Computed values

Within PBEsol (partly with r2SCAN force constants) + T-matrix and Boltzmann transport, the C vacancy in 4H-SiC (4H, C(k) site, q = +2, defect concentration 1×10²⁰ cm⁻³, free-carrier scattering neglected) (remark: the same calculation in r2SCAN missed its lab check on dopants that give free carriers; the defect's scattering is probably a little low; from a small supercell, whose images affect the defect strongly; a lower structure may have been missed; this charge state may not be the stable one) is found to have a κ_lat perpendicular to c at 300 K of 177 W/(m K) and a κ_ph(300 K) along c of 159 W/(m K).